Q: What does hybrid DFT (HSE06) give for Ca3Pd2 (Immm)?
A: The formation energy is -0.64 eV atom⁻¹.

Q: What does hybrid DFT (HSE06) give for Nb$_{2}$MoCo (P4/mmm)?
A: The formation energy is -0.19 eV atom⁻¹.

Q: What does DFT (LDA) give for Zr$_{2}$Au (C2/m) (remark: doubtful: it includes the strain energy of another functional's geometry)?
A: The formation energy is -0.43 eV atom⁻¹.

Q: What does DFT (r2SCAN) give for In$_{4}$TeN$_{3}$ (Pm$\bar{3}$m)?
A: The formation energy is 0.77 eV atom⁻¹.

Q: What does hybrid DFT (HSE06) give for FeIr$_{7}$ (Fm$\bar{3}$m) (remark: not the ground state)?
A: The formation energy is -0.11 eV atom⁻¹.

Q: What does hybrid DFT (HSE06) give for GaSn$_{2}$ (C2/m) (remark: doubtful: it includes the strain energy of another functional's geometry)?
A: The formation energy is 0.17 eV atom⁻¹.

Task: estimate the DFT (r2SCAN) result for Hg$_{2}$Cd$_{4}$SeTe$_{5}$ (P3m1).
Answer: formation energy -0.46 eV atom⁻¹

Task: estimate the DFT-PBEsol result for TlGaAlP3 (P3m1).
Answer: formation energy -0.21 eV atom⁻¹

Q: What does hybrid DFT (HSE06) give for AlTlP$_{2}$ (I$\bar{4}$2d)?
A: The formation energy is -0.28 eV atom⁻¹.

Q: What does SCAN give for PtLiZn (I4mm)?
A: The formation energy is -0.58 eV atom⁻¹.

Task: estimate the DFT-PBEsol result for Co$_{4}$PtNi (P6/mmm).
Answer: formation energy 0.03 eV atom⁻¹

Task: estimate the rev-vdW-DF2 result for K2HfBrI5 (I4mm) (remark: doubtful: it includes the strain energy of another functional's geometry).
Answer: formation energy -1.54 eV atom⁻¹